Calculated properties

At the PBEsol level, Au substituting for Ni in Pd2Ni2GeSi in P4mm (1 in 8) shows a DOS near EF (about ±0.4 eV) of 0.308 states/eV per atom.

According to r²SCAN+D3(BJ), Ga_Y^0 in Y2ScGaN4 in C2/m (32-atom supercell, referenced to the pure elements) (remark: doubtful: it includes the strain energy of another functional's geometry) has a defect formation enthalpy ΔHf of 3.50 eV.